Computed values

Formula; Space group; Case; Theory; Electron effective mass [m_e]; experiment
C14H12O8S4; P-1; +3.6% uniaxial strain along [100]; DFT (LDA); 3.59; -
8H-SiC; P63mc; -0.8% biaxial strain in the (11-20) plane; GFN1-xTB (tight binding); 0.54; unstrained SiC (α, P63mc): electron mass = 0.6 m_e (averaged effective mass)
As2S3; P-1; -; rev-vdW-DF2; 0.61; -
CaBi2S4; R-3m; -; LDA (VWN); 0.26; -
CaMgPH; R-3m; ε_biax = +1% in the (0001) plane; DFT-PBEsol; 0.48; -
C6H3Cl3; C2/c; external pressure of 4 GPa; DFT (LDA); 2.29; -
B6As5Sb; Cm; cell parameters taken from B6P5Sb; GFN1-xTB (tight binding); 0.31; -
Sr2ZnAsPO8; R3m; -; mBJ; 0.51; -
PbClI; Pnma; -; DFT (LDA); 0.36; -
Ca2ScSbO6; Fm-3m; -; MS-PBEl; 0.39; -
LuAgO2; P6_3/mmc; applied [0001]–[1-100] shear of +2.25%; DFT-PBEsol; 0.50; -
CO2; Pbcn; -; r²SCAN+D3(BJ); 0.71; -
ZrSn2S6; R-3; -; r²SCAN+D3(BJ); 0.52; -
SrMg2As2O8; P-3; -; mBJ; 0.64; -
HfS3; P21/m; +1.5% uniaxial strain along [100]; r²SCAN+D3(BJ); 0.65; -
NaGaCr2O8; C2/m; ε_biax = +2.4% in the (100) plane; DFT-PBEsol; 2.30; -